Calculated properties

Task: estimate the HSE06 hybrid DFT result for the Y_Sr defect in Bi2Mg2Sr in P-1, No. 2 (site fraction 1/5).
Answer: calculated occupied-unoccupied gap 0.000 eV

Task: estimate the r2SCAN meta-GGA result for the Ga_Si defect in W2Si in I4/mcm, No. 140 (site fraction 1/8).
Answer: mean density of states in a window of roughly ±0.4 eV centred on EF 0.556 states/eV per atom

Q: What does r2SCAN meta-GGA give for the neutral V_Hf defect in AlNb2HfC2 in P63/mmc, No. 194 (48-atom supercell, elemental reference states)?
A: The E_f is 6.2 eV.

Q: What does optPBE-vdW give for the (10-10) surface of Hf3Au2CuAl3 in P-62m (17.5 Å film) (remark: doubtful: it includes the strain energy of another functional's geometry)?
A: The surface formation energy is 1.8 J/m2.